Calculations on monoclinic ZnBa2O3 (C2/c) with HSE yield a theoretical band gap of 4.4 eV.
Calculations on Ruddlesden-Popper Fe3Sr4O10 with HSE yield a theoretical band gap of 0.0 eV.
Calculations on Mg2SnO4 (Imma) with HSE yield a theoretical band gap of 3.3 eV.
With HSE, we obtain for trigonal Bi2K3I6Br3 (P-3m1) a theoretical band gap of 2.5 eV.
Calculations on hexagonal SnAl4C4 (P6_3mc) with HSE yield a theoretical band gap of 1.5 eV.
With HSE, we obtain for alpha-AlCaF5 a theoretical band gap of 9.7 eV.
With r²SCAN, we obtain for SrZnAl (Pnma) a theoretical band gap of 0.0 eV.
With HSE, we obtain for tetragonal Ti2SrRaO6 (P4/mmm) a theoretical band gap of 3.3 eV.
With HSE, we obtain for cubic In6PtGe2O9 (Fm-3m) a theoretical band gap of 2.6 eV.
Calculations on monoclinic Ga24In7AsO48 (Cm) with B3LYP yield a theoretical band gap of 2.6 eV.
With GGA-PBEsol, we obtain for tetragonal Ir2La3B2N3 (I4/mmm) a theoretical band gap of 0.0 eV.
Calculations on triclinic In8Bi7YO24 (P1) with r2SCANh yield a theoretical band gap of 4.1 eV.
With r²SCAN, we obtain for rhombohedral DyTlSe2 (R-3m) (remark: 4f levels left out) a theoretical band gap of 1.6 eV.
With HSE, we obtain for monoclinic MgSiO3 (C2/c) a theoretical band gap of 6.1 eV. In experiments on MgSiO3 (enstatite, Pbca), the band gap is 8.8 eV (300 K, normal-incidence specular reflectance).
With r2SCAN+U, we obtain for triclinic Fe8AsO32P7 (P1) a theoretical band gap of 3.1 eV.
Calculations on Ag2SiTe2Se (Cmc21) with r2SCAN+rVV10 yield a theoretical band gap of 0.7 eV.
Calculations on orthorhombic Zn16CaBa7O24 (Fmmm) with r2SCANh yield a theoretical band gap of 2.9 eV.
Calculations on CaZrN2 (R-3m) with LDA yield a theoretical band gap of 0.3 eV.
With HSE, we obtain for trigonal In2Sc4O9 (P-3c1) a theoretical band gap of 5.5 eV.
With G0W0 with spin-orbit coupling, we obtain for tetragonal Zn5SeS4 (I-4m2) a theoretical band gap of 3.3 eV.
With HSE, we obtain for orthorhombic Ta2Bi2CaO9 a theoretical band gap of 4.2 eV.
Calculations on YCu2Te3 (C2/m) with HSE yield a theoretical band gap of 0.0 eV.
Calculations on monoclinic Hg2O4N (P2_1/c) with DD-r2SCANH with spin-orbit coupling yield a theoretical band gap of 3.4 eV.
Calculations on orthorhombic GaMg2AgS4 (Pmn2_1) with HSE yield a theoretical band gap of 3.5 eV.